Simulation summary

formula	symmetry	system	theory	result
Ti2RhNi	#123	-	hybrid DFT (HSE06)	density of states within about 0.2 eV of the Fermi energy 0.676 states/eV per atom; Fermi velocity averaged over the Fermi surface 3.662 10⁵ m/s; VRH shear modulus G 56.72 GPa; VRH-averaged elastic modulus E 155.2 GPa; second-order elastic constant C11 290.1 GPa; second-order elastic constant C12 147.7 GPa
Zr2AuB2	#65	on the lattice of Ti2AuB2	hybrid DFT (HSE06)	density of states within about 0.2 eV of the Fermi energy 0.263 states/eV per atom
MgIn2P2	#194	-	SCAN+rVV10	density of states within about 0.2 eV of the Fermi energy 0.041 states/eV per atom
Sn3Se4Te2	#164	-	r²SCAN+rVV10	density of states within about 0.2 eV of the Fermi energy 0.156 states/eV per atom